First-principles data

LiAc<sub>2</sub>O<sub>2</sub>(PO<sub>4</sub>) in P2/c | HSE06 | calculated direct gap E<sub>g</sub>^dir: 6.17 eV